| formula | case | method | remark | Ta–H bond length [Å] | shortest Ta–Ta bond length [Å] | longest Ta–Ta bond length [Å] | substrate–adsorbate bond distance d(Ta–C) [Å] |
|---|---|---|---|---|---|---|---|
| clean Ta(110) | surface Ta atom (bonded to H and 10 Ta, and to C of the adsorbate; 0.1 Å above the adsorbate-free surface's top heavy atom; one of 4 alike) beside reacted Pt(MeCp)Me3 (split into C8H13Pt (on Ta) and CH3 (on Ta)), θ = 0.81 nm⁻² | r2SCAN+rVV10 | other products may be lower | 2.10 | 2.79 | 3.35 | 2.44 |